Calculated properties

Pca2₁ HfO₂ with 6.25% Y on cation sites, compensated by vacancies on 1.56% of O sites, (001) film at +2% biaxial strain, one quasi-random Hf30Y2O63 cell, uniform polarization reversal with oxygen crossing the cation planes, through Pbcm | DFT (r2SCAN) (remark: not checked against measurements) | transition-state energy for polarization switching, relative to the initial polar state: 185.7 meV per formula unit | energy of the switched state relative to the initial state, with the dopant sites unchanged: 4.1 meV per formula unit | spontaneous polarization Ps (half the switched charge along c): 71.8 μC cm⁻²
wz-GaN:Li,Hf with 12.5% Li and 25% Hf as percentages of all cation sites, stress-free, one quasi-random Ga30Hf12Li6N48 cell, uniform polarization reversal through the layered hexagonal structure | HSE06 on r²SCAN+rVV10 geometries (remark: not checked against measurements) | transition-state energy for polarization switching, relative to the initial polar state: 148.1 meV per formula unit
Pca2₁ HfO₂ with 12.5% Gd on cation sites, compensated by vacancies on 3.12% of O sites, (111) film at 0% biaxial strain, one quasi-random Hf28Gd4O62 cell, uniform polarization reversal with oxygen crossing the cation planes, through Pbcm | DFT (LDA) (remark: not checked against measurements) | transition-state energy for polarization switching, relative to the initial polar state: 177.6 meV per formula unit | energy of the switched state relative to the initial state, with the dopant sites unchanged: 23.9 meV per formula unit | spontaneous polarization Ps (half the switched charge along c): 70.4 μC cm⁻²
polar orthorhombic (Pca21) ZrO2, (101) film at +3% biaxial strain, uniform polarization reversal with oxygen crossing the cation planes, through Pbcm | DFT (PBEsol) (remark: not checked against measurements) | transition-state energy for polarization switching, relative to the initial polar state: 179.2 meV per formula unit | spontaneous polarization Ps (half the switched charge along c): 74.2 μC cm⁻²